tetragonal KAg2TaS4 (I-42m); DFT-HSE06; computed least direct gap 1.57 eV
orthorhombic FeSeS (Pca21); DFT-r2SCAN; density 6.34 g/cm³; cohesive energy 3.75 eV/atom
orthorhombic CsPuCl6 (Pmmn); DFT-r2SCAN (remark: the magnetic order is undecided); largest atomic moment 3.14 μB; magnetisation 0.00 T; lead of parallel spins over the best other order 0.0 meV per magnetic atom
triclinic AgCr2O4(SO4)2 (P-1); DFT-r2SCAN; formation energy -1.41 eV/atom
trigonal MgNiO(OH)F (P3m1); DFT-HSE06; computed band gap 4.22 eV
tetragonal BaSi2S5 (I-42d); DFT-r2SCAN; formation energy -1.29 eV/atom
monoclinic FeIBr (Cm); r2SCAN+U; largest atomic moment 3.64 μB; magnetisation 0.00 T; lead of parallel spins over the best other order -1 meV per magnetic atom
orthorhombic KNiO2 (Cmcm); DFT-HSE06; computed least direct gap 2.91 eV